{"formula": "Ta6CoAl2", "sg": "P-62m", "xc": "r2SCAN", "states at Fermi level with spin-orbit coupling [per eV per atom]": 0.49, "cohesive energy with spin-orbit coupling [eV/atom]": 6.54}